Computed values

When monoclinic Ge4 Ir2 Sr3 (C2/m, No. 12) is calculated with r²SCAN, the principal component of the electric field gradient at the iridium site is 8.01 ×10²¹ V/m², the η of the EFG at Ir is 0.78, the Ir quadrupolar coupling magnitude is 158 MHz and the highest Ir NQR frequency is 86.7 MHz.
We ran r²SCAN on hexagonal Ba1 Ga2 Ir3 (P6/mmm, No. 191) and found that its principal component of the electric field gradient at the iridium site is -15.2 ×10²¹ V/m² and its η of the EFG at Ir is 0.10.
When orthorhombic Au1 Ti2 V1 (Ama2, No. 40) is calculated with r²SCAN, the principal component of the electric field gradient at the gold site is 3.41 ×10²¹ V/m² and the η of the EFG at Au is 0.69.
We ran r²SCAN on orthorhombic Au1 Ba1 S1 Sc1 Se2 (Cmcm, No. 63) and found that its principal component of the electric field gradient at the gold site is -4.14 ×10²¹ V/m² and its η of the EFG at Au is 0.41.
When Ru3Ir (Pmm2) is calculated with r²SCAN, the principal component of the electric field gradient at the iridium site is -2.02 ×10²¹ V/m², the η of the EFG at Ir is 0.49, the Ir quadrupolar coupling magnitude is 39.8 MHz and the highest Ir NQR frequency is 20.7 MHz.
When CaAu2Ga2 (I4/mmm) is calculated with r²SCAN, the principal component of the electric field gradient at the gold site is 1.45 ×10²¹ V/m² and the η of the EFG at Au is 0.00.
When trigonal In2 Pd3 Pt1 Y2 (P3m1, No. 156) is calculated with r²SCAN, the principal component of the electric field gradient at the platinum site is -3.55 ×10²¹ V/m² and the η of the EFG at Pt is 0.00.
We ran r²SCAN on RhPd2Au (R-3m) and found that its principal component of the electric field gradient at the gold site is 4.81 ×10²¹ V/m², its η of the EFG at Au is 0.00, its Au quadrupolar coupling magnitude is 63.6 MHz and its highest Au NQR frequency is 31.8 MHz.